compound & case & method & bond distance of the new O-Ga bond in the product state [Å] & bond distance of the new H-As bond in the product state [Å] \\
\hline
bare GaAs (001) face with the α variant of the centered 4×4 reconstruction & reaction H2O(g) → OH* + H* (dissociative adsorption; OH goes to the Ga atom and H to the As atom) at the two atoms of one dimer (bare Ga and bare As), for the centre dimer of a block in a cell of 1.28 nm² & r2SCAN+rVV10 & 1.80 & 1.51 \\